Simulation summary

Formula  Space group  Case  Method  Remark  Result
hexagonal FeTaSe4  P-6m2, #187  on the lattice of FeTaS4  rev-vdW-DF2  -  density of states within about 0.2 eV of the Fermi energy 0.689 states/eV per atom; spin polarization near E_F -8.32 %; maximum local spin moment 1.572 μB
germanium  -  -  DFT-PBE  -  density of states within about 0.2 eV of the Fermi energy 0.030 states/eV per atom
orthorhombic Ag2InSn  Cmmm, #65  -1% biaxial strain in the (010) plane  DFT-r2SCAN  doubtful  density of states within about 0.2 eV of the Fermi energy 0.268 states/eV per atom
rhombohedral Ru2Co2Ni  R3m, #160  on the lattice of Fe2Co2Ni  LDA (VWN)  -  density of states within about 0.2 eV of the Fermi energy 1.236 states/eV per atom; spin polarization near E_F -20.05 %; maximum local spin moment 1.510 μB